{"compound": "BiSb5Se9", "system": "2D sheet", "method": "PET-OMAD-S (machine-learned potential)", "formation enthalpy [eV per atom]": -0.26}
{"compound": "CuSnO2", "space_group": "P4mm", "method": "PBE+D3(BJ)", "formation enthalpy [eV per atom]": -0.79}
{"compound": "ScGeSbTe4", "space_group": "R3m", "system": "sheet, 1 layer", "method": "DFT (LDA)", "formation enthalpy [eV per atom]": -0.29}
{"compound": "CdMgHg2STe3", "space_group": "Pm", "method": "MACE-MPA-0 (machine-learned potential)", "formation enthalpy [eV per atom]": -0.45}
{"compound": "Sr2CN2Cl2", "space_group": "C2/m", "method": "MACE-MPA-0 (machine-learned potential)", "formation enthalpy [eV per atom]": -1.70}
{"compound": "Zr4C3N", "space_group": "R-3m", "method": "DFT-PBE", "formation enthalpy [eV per atom]": -1.17}
{"compound": "NaLi7F8", "space_group": "Fm-3m", "method": "DFT-PBEsol", "formation enthalpy [eV per atom]": -2.94}
{"compound": "HfSnS2Se2", "space_group": "Cm", "method": "DFT-PBEsol", "formation enthalpy [eV per atom]": -0.87}
{"compound": "Sn4S7O", "space_group": "P1", "method": "MACE-MPA-0+D3(BJ) (machine-learned potential)", "formation enthalpy [eV per atom]": -0.51}
{"compound": "anti-CdI2-type dititanium monoxide", "method": "MACE-MPA-0 (machine-learned potential)", "formation enthalpy [eV per atom]": -1.89}
{"compound": "Nb2VSn", "space_group": "Ama2", "method": "DFT (r2SCAN)", "remark": "doubtful: it includes the strain energy of another functional's geometry", "formation enthalpy [eV per atom]": -0.16}
{"compound": "In4TeSSe2", "space_group": "Cm", "method": "r2SCAN+D3(BJ)", "remark": "doubtful: it includes the strain energy of another functional's geometry", "formation enthalpy [eV per atom]": -0.61}
{"compound": "In3Al3Sb4As2", "space_group": "Cm", "method": "DFT-PBEsol", "formation enthalpy [eV per atom]": -0.12}
{"compound": "Sb4S3Te3", "space_group": "Cm", "method": "DFT (LDA)", "remark": "doubtful: it includes the strain energy of another functional's geometry", "formation enthalpy [eV per atom]": -0.19}
{"compound": "orthorhombic lithium magnesium nitride", "method": "DFT-PBE", "remark": "doubtful: it includes the strain energy of another functional's geometry", "formation enthalpy [eV per atom]": -0.65}
{"compound": "In5P2AsSb2", "space_group": "Cm", "method": "DFT (r2SCAN)", "formation enthalpy [eV per atom]": -0.29}